[LAK with a full core hole on r2SCAN geometries] amorphous InGaZnO4, O atom (neighbours Ga at 1.87 Å (which has 4 O), Ga at 1.92 Å (5 O), In at 2.09 Å (5 O); 2.91 Å from the defect) at an O vacancy (charge 0; the missing O was bonded to 2 In and 1 Ga; nearest metals In at 1.4 Å, Ga at 1.7 Å, In at 2.2 Å, Ga at 3.7 Å and Ga at 3.7 Å), 1 eV broadening, energy scale calibrated to ZnO's measured peak (remark: such values missed their lab check; a learned potential made the glass): O K-edge XANES onset energy at σ = 0.25 Mb = 531.58 eV, centroid energy of the O K-edge absorption spectrum between 528 and 548 eV = 538.48 eV, O K-edge XAS peak position (1st of 2 peaks) = 535.6 eV, photon energy of O K-edge absorption peak 2 of 2 = 541.8 eV